Ba2AuP(11-20) surface in R3m, No. 160, film thickness 9.1 Å | DFT (LDA) | calculated direct band gap: 0.645 eV